Computed values

HSE gives the (100) InAl2As3 surface in Cmc21 (12.3 Å film) an E_vac − E_CBM of 3.71 eV.

GGA-PBEsol gives the (001) PbAl2TiO6 surface in C2/c (5.5 Å film) an E_vac − E_CBM of 3.04 eV.

HSE gives the (11-20) surface of In4N3As in P3m1 (3.7 Å film) an E_vac − E_CBM of 3.60 eV.

GGA-PBEsol gives a (010) slab of ordered Mg0.5Hg0.5S (about 9 Å thick (on the ordered crystal's own axes), with Pb for the outermost Hg) (remark: doubtful) an E_vac − E_CBM of 4.82 eV.

HSEsol predicts that a (110) slab of Pb3S2I2 (about 12 Å thick (on the ordered crystal's own axes), with Ge for the outermost Pb) has an E_vac − E_CBM of 3.77 eV.

HISS predicts that a Te_Se center (site 4 of 5) in a sheet of Ga6Se5S (1 in 15) (remark: doubtful) has an E_vac − E_CBM of 3.35 eV.

r2SCAN+D3(BJ)+SOC gives the (010) Sr5N2S2 surface in C2/m (9.7 Å film) an E_vac − E_CBM of 2.05 eV.

r2SCAN+SOC gives the (010) surface of CsSnSb in C2/m (8.9 Å film) an E_vac − E_CBM of 3.10 eV.

HSEsol gives the (100) CsK2CdF5 surface in Immm (8.7 Å film) an E_vac − E_CBM of 1.10 eV.

HSE gives the (010) ordered Mg0.5Cd0.5S surface in Pmc21 (7.0 Å film) an E_vac − E_CBM of 3.56 eV.

r²SCAN gives the (100) Ba2SrFeO6 surface in I4/m (8.8 Å film) an E_vac − E_CBM of 4.45 eV.

GGA-PBEsol gives the (10-10) surface of In2AlAs3 in P63mc (7.3 Å film) an E_vac − E_CBM of 4.01 eV.

HSE predicts that a neutral Se vacancy (next to 3 In) in a sheet of InSe2 (24-atom cell) (remark: doubtful) has an E_vac − E_CBM of 6.11 eV.

mBEEF gives the (11-20) KScSe2 surface in R3m (5.9 Å film) an E_vac − E_CBM of 2.93 eV.

HSEsol gives a nanosheet of SbSeO an E_vac − E_CBM of 3.28 eV.

LDA predicts that the (110) surface of SnGe2Se2Te in Cmc21 (11.4 Å film) has an E_vac − E_CBM of 3.94 eV.